At the r2SCAN level, Hg substituting for Au in Mg2PdAu4Zn (P4/mmm) (1 in 16) shows a D(E) averaged from about 0.4 eV below to about 0.4 eV above E_F of 0.284 states/eV per atom.
According to r2SCAN, the neutral oxygen vacancy (site 3 of 6) in Cd3InAlO6 (R3m, no. 160) (33-atom cell) has a maximum host-atom displacement of 0.298 angstrom.
According to r2SCAN, cobalt on the platinum site in BaSrPt (F-43m, no. 216) (1 in 8) has an energy of substitution of 3.8 eV.
According to r2SCAN, the Pt5NiGe4(010) surface (Amm2, no. 38) (5.2 Å film) has a WF of 5.1 eV.
According to mBEEF, the Ba2HgO2Br2(010) surface (C2/m, no. 12) (4.2 Å film) has a calculated smallest valence-to-conduction band gap at the same k-point of 3.990 eV.
At the HSE06 level, the Sr2Ca6Ir(111) surface (Fm-3m, no. 225) (13.0 Å film) (remark: doubtful) shows a D(E) averaged from about 0.2 eV below to about 0.2 eV above E_F of 0.667 states/eV per atom.
At the PBEsol level, the neutral aluminum vacancy (site 3 of 3) in InAl5P6 (C222, no. 21) (24-atom cell, from the pure elements) (remark: doubtful) shows a formation enthalpy of 4.9 eV.
At the r2SCAN level, hafnium on the gallium site in MAX-phase V2GaC (1 in 8) shows a D(E) averaged from about 0.4 eV below to about 0.4 eV above E_F of 0.573 states/eV per atom.
According to r2SCAN, K3ErV2O8 (P-3m1) has a maximum spin magnetic moment on a single atom of 2.957 μB.
According to r²SCAN+rVV10, the uranium dodecaboride(001) surface (Fm-3m, no. 225) (11.1 Å film) has a surface formation energy of 4.3 J m⁻².
At the HSE06 level, the TaIr4Al5(101) surface (P4/mmm, no. 123) (8.7 Å film) (remark: doubtful: it includes the strain energy of another functional's geometry) shows a surface formation energy of 2.9 J m⁻².
According to MACE-MPA-0 (machine-learned potential), Cu8GaSi2 (Immm, no. 71) has a ΔE_f of -0.1 eV atom⁻¹.
According to r2SCAN, gold on the palladium site in ScCoPdZn (F-43m, no. 216) (1 in 8) has a D(E) averaged from about 0.4 eV below to about 0.4 eV above E_F of 0.584 states/eV per atom, a degree of spin polarisation around E_F of -18.85 %, a total magnetization of the cell of 5.228 μB and a maximum spin magnetic moment on a single atom of 1.373 μB.
At the LAK level, Cd5ZnS2Te4 (Pm, no. 6) shows a calculated largest E_g near the Fermi energy of 1.075 eV and a calculated highest occupied to lowest unoccupied eigenvalue gap of 1.075 eV.
At the SevenNet-l3i5 (machine-learned potential) level, a neutral platinum-on-tungsten antisite (next to 4 Ni and 8 W) in W6PtNi (P4/mmm, no. 123) (32-atom cell, from the pure elements) shows a formation enthalpy of -0.4 eV.
At the rMS-RPBEl level, Mg5ZnGa4 (P4/mmm) shows a D(E) averaged from about 0.2 eV below to about 0.2 eV above E_F of 0.336 states/eV per atom.